Calculated properties

With DFT (LDA), we obtain for Pd5Al2Si (120) (space group No. 55) a surface energy of 1.84 J/m2.
Calculations on K2Zn5As4 (111) (space group No. 63) with r2SCAN+rVV10 yield a surface energy of 0.61 J/m2.
With DFT-PBEsol, we obtain for kagome CoSn (10-13) (no spin) a surface energy of 1.60 J/m2.
With DFT (r2SCAN), we obtain for Ca16HfGe15O48 (112) (space group No. 2) a surface energy of 1.34 J/m2.